Calculated properties

crystal, space group, system, functional, result, expt.
8H-zinc sulphide, -, "biaxial ε∥ = -1%, (0001) plane", GLLB-SC, mean electron mass 0.21 electron masses, unstrained ZnS (phase not stated): electron mass 0.28 m_e (at Γ)
TiZrCN, P4/mmm, -1.5% uniaxial strain along [100], DFT-PBEsol, lowest optical phonon at the zone centre (negative if imaginary) 242.4 cm⁻¹, -